We ran LAK on trigonal Fe3Co2Mn (P-3m1) and found that its net magnetic moment μ is 2.5 μ_B/atom.

When tetragonal Mn2CoPd (P4/mmm) is calculated with PBEsol, the net magnetic moment μ is 2.2 μ_B/atom.

When rhombohedral Rb3Co2NiF9 (R-3m) is calculated with PBE+U, the net magnetic moment μ is 0.5 μ_B/atom.

When half-Heusler PdMnSb is calculated with r2SCAN, the net magnetic moment μ is 1.4 μ_B/atom. In experiments on it, the saturation moment per atom is 1.32 μB (C1b).

We ran revPBE on a two-dimensional (2D) nanosheet of CrTe2 and found that its net magnetic moment μ is 0.8 μ_B/atom.

We ran PBEsol on tetragonal CaMnFeBi2 (I-4m2) and found that its net magnetic moment μ is 1.0 μ_B/atom.

When orthorhombic Ti3VO8 (Immm) is calculated with r2SCAN, the net magnetic moment μ is 0.1 μ_B/atom.

We ran PBE on orthorhombic MnFePtPd (Pmmm) (at 5 GPa) and found that its net magnetic moment μ is 0.0 μ_B/atom.